First-principles data

Compound, Symmetry, System, Functional, Largest shift of a host atom [Å]
CaIn2TiO6, R3, "neutral Ca interstitial, 40-atom cell", r2SCAN, 0.539
Sr2NiCu3Si2, P3m1, "neutral B interstitial, 32-atom cell", r2SCAN, 0.598
Cu3Ni, "P4/mmm, #123", "O_i^× defect, supercell of 32 atoms", r2SCAN, 0.174
GaBa, "R-3m, #166", "Ba_i^× defect, supercell of 28 atoms", r2SCAN, 0.357
TiRuO3, R-3, "neutral B interstitial, 40-atom cell", r2SCAN, 1.391
Al3In2P2Sb3, "Cm, #8", "O_i^× defect, supercell of 30 atoms", r2SCAN, 0.444
CsRbAgSb, P21/m, "neutral Ag interstitial, 32-atom cell", PBEsol, 0.607
GaPd14Mn, "P4/mmm, #123", "H_i^× defect, supercell of 32 atoms", r2SCAN, 0.036
AlMg3Ba2Ge4, "P-4m2, #115", "Ba_i^× defect, supercell of 30 atoms", r2SCAN, 2.698
Zn2Cd4S3Te3, "P3m1, #156", "Cd_i^× defect, supercell of 36 atoms", r2SCAN, 0.264
Co5Fe3, "R-3m, #166", "B_i^× defect, supercell of 32 atoms", r2SCAN, 0.395
Ag4LaBa3, "P4/mmm, #123", "La_i^× defect, supercell of 32 atoms", r2SCAN, 1.284
Ca5Cu2Cd, I4/mcm, "neutral Cu vacancy, 32-atom cell", r2SCAN, 0.159
Ba4SrIn6, P-6m2, "neutral N interstitial, 33-atom cell", r2SCAN, 0.468
Sn4NbTa, "I4/mcm, #140", "V_Sn^× defect, supercell of 24 atoms", r2SCAN, 0.907
SnY2C, "R-3m, #166", "H_i^× defect, supercell of 28 atoms", r2SCAN, 0.116
In2La6C, "Fm-3m, #225", "In_La^× defect, supercell of 36 atoms", r2SCAN, 0.290
PtTiSi, "Pnma, #62", "C_i^× defect, supercell of 24 atoms", r2SCAN, 0.144
InAgPd2Sc4, "R-3m, #166", "H_i^× defect, supercell of 32 atoms", r2SCAN, 0.249
Ti2C, "P-3m1, #164", "Ti_i^× defect, supercell of 27 atoms", r2SCAN, 0.189
ZrPt2Si2, P4/nmm, "neutral Zr interstitial, 40-atom cell", PBEsol, 1.286
MoK2O2S2, "C2/c, #15", "Mo_i^× defect, supercell of 28 atoms", HSE06, 1.522
TiMo2SiC4, P3m1, "neutral O interstitial, 32-atom cell", r2SCAN, 0.521
ZrHfCSb, "P6_3mc, #186", "C_i^× defect, supercell of 32 atoms", r2SCAN, 0.639
Hf5In, P4/mmm, "neutral He interstitial, 24-atom cell", r2SCAN, 0.187
TiZr2Mg, "P4/mmm, #123", "Ti_i^× defect, supercell of 36 atoms", r2SCAN, 0.528
Fe3GeTe2, P63/mmc, "neutral Te interstitial, 36-atom cell", r2SCAN+D3(BJ), 0.650
MoBaSbO6, "P312, #149", "O_i^× defect, supercell of 27 atoms", r2SCAN, 0.876
Ag2YSi2, "I4/mmm, #139", "N_i^× defect, supercell of 25 atoms", r2SCAN, 0.189
Ir4ScY3, "P4/mmm, #123", "O_i^× defect, supercell of 32 atoms", r2SCAN, 0.363
PdZrAs, "P31m, #157", "As_i^× defect, supercell of 27 atoms", r2SCAN, 1.239
Al5InN4P2, "Cm, #8", "V_Al^× defect (site 1 of 5), supercell of 36 atoms", PBEsol, 0.665